Formula  Space group  System  Functional  Remark  Result
wurtzite GaN  P6$_{3}$mc  lithium–fluorine defect pair (Li$_{\mathrm{Ga}}$–F$_{\mathrm{N}}$), charge 0, atom: Li with 3 N at 1.96 to 1.98 Å and 1 F at 2.23 Å, part of the defect  r2SCAN ΔSCF  such values missed their lab check, which had only other elements  Li 1s core-level shift with respect to Li_Ga in the -2 charge state 1.43 eV; initial-state contribution to the Li 1s core-level shift relative to substitutional Li on the Ga site in charge state -2 1.32 eV; final-state relaxation contribution to the Li 1s BE shift (reference: Li on the Ga sublattice at charge -2) 0.11 eV
β-Ga$_{2}$O$_{3}$  -  lithium–chlorine defect pair (Li$_{\mathrm{Ga}}$–Cl$_{\mathrm{O}}$), charge -1, on the Ga site with 4 O at 1.84 to 1.87 Å and the O site with 3 Ga at 1.84 to 1.94 Å, atom: Li with 3 O at 1.81 to 1.85 Å and 1 Cl at 2.28 Å, part of the defect  PBEsol ΔSCF on r2SCAN geometries  such values missed their lab check, which had only other elements  Li 1s core-level shift with respect to Li_Ga in the -2 charge state -0.11 eV